{"compound": "MgZn2O3", "space_group": "P63mc", "system": "neutral Zn vacancy (site 1 of 2), 48-atom cell", "method": "DFT-PBEsol", "remark": "doubtful: the moment doesn't fit the electron count, so bands are partly filled on this k-mesh", "net spin moment of the cell [μB]": 1.631, "largest spin moment on one atom [μB]": 0.330}
{"compound": "MgZn3O4", "space_group": "P3m1", "system": "Ag substituting for Zn (site 4 of 6), 16.7% Ag", "method": "DFT (LDA)", "net spin moment of the cell [μB]": 0.994, "largest spin moment on one atom [μB]": 0.380}